HfRhPdPt [Pmmm, No. 47] | r2SCAN meta-GGA | shear modulus μ 103 GPa | modulus of elasticity 269 GPa | ν 0.30 | calculated density 15.5 g/cm3 | bulk modulus 228 GPa | universal anisotropy 0.36
RhTe6Cl3 [R-3c, No. 167] | r2SCAN+rVV10 | shear modulus μ 7.9 GPa | modulus of elasticity 21.5 GPa | ν 0.35 | calculated density 5.58 g/cm3 | bulk modulus 24.3 GPa | universal anisotropy 8.9
HoNi4B [P6/mmm] | r2SCAN meta-GGA | shear modulus μ 85.5 GPa | modulus of elasticity 221 GPa | ν 0.29 | calculated density 9.47 g/cm3 | bulk modulus 178 GPa | universal anisotropy 0.05
MnGa [R-3m, No. 166] | r2SCAN meta-GGA | shear modulus μ 55.1 GPa | modulus of elasticity 135 GPa | ν 0.23 | calculated density 7.10 g/cm3 | bulk modulus 82.5 GPa | universal anisotropy 0.04
VAlB4 [P6/mmm, No. 191] | r2SCAN meta-GGA | shear modulus μ 183 GPa | modulus of elasticity 431 GPa | ν 0.18 | calculated density 4.11 g/cm3 | bulk modulus 218 GPa | universal anisotropy 1.1
spinel Y2CdSe4 | r2SCAN+rVV10 | shear modulus μ 18.7 GPa | modulus of elasticity 50.8 GPa | ν 0.36 | calculated density 5.05 g/cm3 | bulk modulus 59.9 GPa | universal anisotropy 0.73
ZrAu2Zn2 [Cmcm, No. 63] | r2SCAN meta-GGA | shear modulus μ 29.3 GPa | modulus of elasticity 81.9 GPa | ν 0.40 | calculated density 11.9 g/cm3 | bulk modulus 132 GPa | universal anisotropy 3.2
ordered Cs0.4Li0.6Br [C2/m, No. 12] | r2SCAN+rVV10 | shear modulus μ 9.2 GPa | modulus of elasticity 23.7 GPa | ν 0.28 | calculated density 3.75 g/cm3 | bulk modulus 18.0 GPa | universal anisotropy 0.41